Calculated properties

α-cristobalite SiO2(101) with 4.9 single silanols per nm², reaction O-SiHCl(OH)* + H2O → O-SiH(OH)2* + HCl (co-reactant's ligand exchange; following O-H* + SiHCl3 → O-SiHCl2* + HCl and then O-SiHCl2* + H2O → O-SiHCl(OH)* + HCl; the grafted Si is bonded to one O of the surface), 1.63 nm² cell
functional: transition-state theory on r2SCAN+rVV10
remark: this method missed its lab check on barriers; a higher saddle may lie on the way
log10 of the rate constant of crossing the barrier in s⁻¹ (from the adsorbed state, 300 °C): 2.6
log10 of the rate constant of crossing the barrier in s⁻¹ (from the adsorbed state, 400 °C): 4.0